DFT results

Crystal; Space group; Functional; Remark; B_0 [GPa]; expt.
CdHg2Te3; Imm2; MACE-MPA-0 (machine-learned potential); -; 36; -
NbNaSe₂; P6₃/mmc; PBE; -; 62; -
FeZnO2; P-6m2; MACE-MPA-0 (machine-learned potential); not the ground state; 123; -
cubic ZrPbO₃; -; LAK; -; 164; ZrPbO3 (orthorhombic (I), Pbam): bulk modulus = 154 GPa (Birch-Murnaghan fit with K' fixed at 4, high-pressure X-ray diffraction)
PbSnS3; R3m; PET-OMat-S (machine-learned potential); -; 15; -
HgCd₂S₃; Imm2; Stillinger-Weber (force field); -; 63; -
SiSb₂O₇; P6₃/m; PBE; -; 49; -
Al; Fm-3m; r2SCAN; -; 93; bulk modulus = 76 GPa (fcc)
Al3AsSb2; P3m1; PBE; -; 54; -
MoWO₂S₂; P6̄m2; PBE+D3(BJ); -; 79; -
Sn₂Cu₂AgPd₃; Pm; MACE-MPA-0 (machine-learned potential); -; 104; -
ZnMnPI; Cm; PET-OMat-S (machine-learned potential); doubtful; 30; -